r2SCAN predicts that phosphorus impurity at the (101̄2)[12̄10] symmetric tilt boundary in hexagonal close-packed ruthenium (on the Ru site under the strongest compression, 1 solute/0.69 nm²) (remark: this method missed its lab check) has a solute binding energy relative to a substitutional site in bulk Ru, negative if bound of -1.50 eV.